Calculated properties

crystal	space group	system	theory	DOS near E<sub>F</sub> (about ±0.4 eV) [states/eV per atom]
TaNbS<sub>2</sub>Se<sub>2</sub>	P3m1	As<sub>S</sub> (next to 3 Nb), As doping level: 25%	SCAN	0.715
ScInNb2S4Se4	Cm	-	optB88-vdW	0.260
intermetallic InPdAu<sub>3</sub>Sn<sub>3</sub>	Pm	-	PBEsol	0.379
SnSi<sub>4</sub>C<sub>2</sub>Ge<sub>3</sub>	Cm	-	r2SCAN+SOC	0.046
intermetallic NiCuZn<sub>2</sub>	Pmmm	-	PBEsol	0.377
hafnium zirconium carbide (Hf<sub>3</sub>ZrC<sub>4</sub>)	R-3m	V<sub>Hf</sub><sup>×</sup> (site 1 of 2), 32 atoms/cell	PBE	0.300
intermetallic TiW	Cmmm	Hf<sub>Ti</sub>, Hf doping level: 25%	PBE	1.181
W2Mo2Se3Te5	Pm	-	PBE+D3(BJ)	0.302
Ge<sub>3</sub>Si<sub>3</sub>C<sub>2</sub>	P3m1	V<sub>C</sub><sup>×</sup> (next to 3 Ge and 1 Si), 32 atoms/cell	GFN1-xTB (tight binding)	0.233
titanium aluminum carbide (Ti<sub>5</sub>Al<sub>2</sub>C<sub>3</sub>)	R-3m	Hf<sub>Ti</sub> (site 1 of 3), sublattice concentration 1/20	PBE	0.337
zirconium tantalum carbide (ZrTa<sub>2</sub>C<sub>3</sub>)	P-3m1	Sc<sub>Zr</sub>, sublattice concentration 1/4	r2SCAN+rVV10	0.258
NbSnS<sub>3</sub>Se	P3m1	Ta<sub>Nb</sub>, sublattice concentration 1/4	PBE+D3(BJ)	0.368
tungsten molybdenum titanium selenide (WMo<sub>2</sub>TiSe<sub>8</sub>)	P-6m2	V<sub>Mo</sub><sup>×</sup>, 36 atoms/cell	GFN1-xTB (tight binding)	0.561
CaF2-type CoSi<sub>2</sub>	-	-	r2SCAN	0.338
zirconium tin telluride (ZrSnTe<sub>4</sub>)	P-3m1	Ga<sub>Sn</sub>, sublattice concentration 1/4	PBE+D3(BJ)	0.434
Ga2PSb	P3m1	Si substituting for Sb, 1 in 9	LDA	0.099